First-principles data

crystal	space group	case	theory	result
cubic Nb₃Sn (niobium-tin)	Pm3̄m	+3.6% shear strain between [001] and [110]	DFT (PBE)	near-Fermi-level density of states (DOS, window half-width ≈ 0.2 eV) 1.028 states/eV per atom; E_strain 5.305 meV per atom; tangential stress 2.518 GPa
monoclinic AlGaIn₂Se₆	Cm	-	DFT (PBEsol)	electron effective mass 0.15 m0